Simulation summary

## zircon-type scandium vanadate, -3.6% uniaxial strain along [001]
r2SCAN results
median of the optical transition energies: 6.942 eV
energy relative to the unstrained structure: 13.86 meV/atom
uniaxial stress (+ tensile, − compressive): -10.64 GPa

## AuGeLa (#194)
PBEsol results
ΔEf: -0.9 eV atom⁻¹